First-principles data

formula  symmetry  system  functional  remark  result
SrLa5Ag6  Cmmm, #65  -  MACE-MPA-0 (machine-learned potential)  -  lowest optical phonon frequency at Γ (imaginary shown as negative) 31.26 cm⁻¹
ordered Sr0.5Ca0.5Ga2  F-43m, #216  Na_Sr, x_Na = 25%  DFT-LDA  -  N(E) within ~0.4 eV of EF 0.453 states/eV per atom
Tl5InS4  C2/m, #12  isolated sheet, N = 2 layers  HSE06 hybrid DFT  -  CBM depth below vacuum 3.68 eV
pyrochlore In2Ge2O7  -  Pt_In, substitution level 1/8  HSE06 hybrid DFT  -  energy of substitution 4.07 eV
V3Cr3Pd2  R32, #155  -  DFT (PBEsol)  -  mixing enthalpy with respect to Pm-3n V3Pd and Pm-3n Cr3Pd -8.651 meV per atom; Poisson's ratio νH in the Hill approximation 0.184; longitudinal acoustic velocity (polycrystalline average) 5.158 km s⁻¹; transverse wave speed cT in a polycrystalline solid 3.210 km s⁻¹; θD from the mean sound velocity 449.4 K
BaMgPF  P4/nmm  (101) surface, 7.8 Å film  HLE17  -  CBM depth below vacuum 3.06 eV
Bi2O2BrI  P4mm, #99  -  HSE06+D3(BJ)  -  CBM effective mass 0.35 mₑ
NpSeO5  P21/m  sheet, 1 layer  rVV10  -  average nearest-neighbor distance ⟨dNN⟩ 1.758 angstrom; thickness t measured between outermost atomic centres 3.350 angstrom; unit-cell edge length a 4.335 angstrom; unit-cell edge length b 9.480 angstrom
Zr3GaN  Cmcm  H substituting for N, 1 in 6  DFT-LDA  doubtful: it includes the strain energy of another functional's geometry  energy of substitution 4.36 eV
Au3Ag2In2 (100) surface  C2/m, #12  slab thickness = 17.7 Å  r2SCAN meta-GGA  -  electron work function 4.40 eV
Fe4CoAl2 (0001) surface  R-3m, #166  slab thickness = 17.3 Å  DFT-LDA  -  N(E) within ~0.2 eV of EF 0.804 states/eV per atom; spin polarisation near the Fermi level 23.11 %; largest atomic spin magnetic moment 2.447 μB
SbAsO3  -  neutral As-on-Sb antisite in a sheet, 30-atom cell  DFT-LDA  doubtful  CBM depth below vacuum 2.13 eV
TaNiGa  -  slab model of the (110) surface, around 12 angstroms thick, outermost gallium swapped out for tin  r2SCAN meta-GGA  -  N(E) within ~0.2 eV of EF 0.666 states/eV per atom
ZnV2O6 (110) surface  Amm2, #38  slab thickness = 7.4 Å  r2SCAN meta-GGA  -  ionisation energy 7.98 eV
Zr2WMoS8  Pm, #6  Hf_Zr (site 2 of 2), substitution level 1/8  r2SCAN+D3(BJ)  -  unit-cell edge length a 5.892 angstrom; unit-cell edge length b 3.326 angstrom; lattice constant c 12.30 angstrom; average nearest-neighbor distance at the 6-coordinate dopant site 2.531 angstrom; relative change in volume per atom -0.064 %
HgCoC4N4S4  I-4  -  r2SCAN50  -  calculated width of the largest electronic gap close to EF 6.601 eV; calculated energy separation between the highest filled and lowest empty states 6.601 eV; largest atomic spin magnetic moment 2.716 μB
WMo3  Fm-3m  -  r2SCAN meta-GGA  doubtful: two programs disagree under PBEsol  reflectance at 589 nm 55.69 %; refractive index at 589 nm 4.031; extinction coefficient at 589 nm 3.328; extinction coefficient at 193 nm 3.274
ordered Hf0.2Zr0.8Zn  P4/mmm, #123  -  DFT (PBEsol)  -  average volume per atom 17.7 Å³ per atom
Pb3O4 (100) surface  Pbam, #55  slab thickness = 13.6 Å  HSE06 hybrid DFT  -  ionisation energy 6.60 eV
Ga3Al4BN8  Cm, #8  B_i[0], 48-atom supercell, referenced to the pure elements  r2SCAN+D4  doubtful: it includes the strain energy of another functional's geometry  defect formation enthalpy ΔHf 3.66 eV
Co2ZrSi2  I4/mmm  -  WC  -  N(E) within ~0.4 eV of EF 0.575 states/eV per atom
HgGaAlS3Se  P1, #1  -  LAK  -  CBM effective mass 0.24 mₑ
Mg3CuAl3Ge2  P31m, #157  Ni_Ge, substitution level 1/6  DFT (PBEsol)  -  N(E) within ~0.4 eV of EF 0.277 states/eV per atom
SnSe5  C2/m, #12  -  MACE-MPA-0+D3(BJ) (machine-learned potential)  -  heat of formation -0.14 eV atom⁻¹